First-principles data

hafnium niobium zirconium oxide (HfNbZr₂O₈) in Fmm2, neutral Nb on the Zr site, supercell size: 24 atoms by DFT-PBE (remark: doubtful: the average over energy may be far from the value at the Fermi level itself, and can even change the other way) => near-Fermi-level density of states (DOS, window half-width ≈ 0.4 eV) 0.400 states/eV per atom
tantalum tin sulfide (TaSnS₂) in P6₃/mmc, Se on the S site, substituted fraction x = 1/16 by DFT-PBE (remark: doubtful) => near-Fermi-level density of states (DOS, window half-width ≈ 0.4 eV) 0.280 states/eV per atom